formula, system, functional, remark, initial-state part of the Hf 4f7/2 shift (relative to the substrate's own line) [eV]
F-terminated amorphous HfO2 (6.7 F nm⁻²), "surface Hf atom (bonded to 5 O and F, and to C of the adsorbate; 3.4 Å below the adsorbate-free surface's top heavy atom) beside intact adsorbed Ru(EtCp)2, coverage 0.84 per nm²", r2SCAN ΔSCF on r2SCAN+rVV10 geometries, "its lab check passed, but had no case like this; one small patch, and a learned potential made the glass; the surface is metastable, as it has a lower form; less sure for a transition metal in a compound", 0.61